Q: What does PBEsol give for the (111) surface of Zr3Al (Pm-3m) (7.5 Å film)?
A: The surface energy is 1.92 J/m^2.

Task: estimate the PET-OMat-S (machine-learned potential) result for In3Ga2Al3P7N (Cm).
Answer: average volume per atom 21.3 Å^3/atom

Task: estimate the r²SCAN result for AlInB₄N₆ (Cm, #8).
Answer: density of states N(E) averaged over approximately E_F ± 0.4 eV 0.117 states/eV per atom

Q: What does LDA give for the (112̄0) surface plane of Li₂BiNbO₆ (R3̄, #148) (7.7 Å thick film)?
A: The electron affinity (EA) is 6.21 eV.

Q: What does PBE+D3(BJ) give for the (010) surface of SnGeO4 (Cmmm) (9.8 Å film)?
A: The valence band maximum below the vacuum level is 7.13 eV.

Task: estimate the PBEsol result for Na4MgAu (I422).
Answer: a-axis lattice constant 7.827 angstrom and lattice constant c 5.396 angstrom

Q: What does PBEsol give for AgInTeSe (Pmm2)?
A: The bulk modulus K is 49 GPa.

Q: What does PBEsol give for InGaTe2 (Pm)?
A: The a-axis lattice constant is 7.307 angstrom, the unit-cell parameter b is 4.306 angstrom and the lattice constant c is 10.24 angstrom.

Task: estimate the PBE+D3(BJ) result for a sheet of 1T-TaS2 (P-3m1) (1 layer).
Answer: density of states N(E) averaged over approximately E_F ± 0.2 eV 0.489 states/eV per atom

Q: What does PBEsol give for the (112̄0) surface plane of tantalum monophosphide (P6̄m2, #187) (13.1 Å thick film)?
A: The density of states N(E) averaged over approximately E_F ± 0.2 eV is 0.419 states/eV per atom.

Q: What does PBE+D3(BJ) give for In₂Ga₂TeSe₃ (P3m1, #156)?
A: The average volume per atom is 28.4 Å^3/atom.

Task: estimate the LDA result for a 2D sheet of copper monoselenide (Pmmn, #59) (thickness of 2 layers).
Answer: energy of cleavage 0.27 J/m^2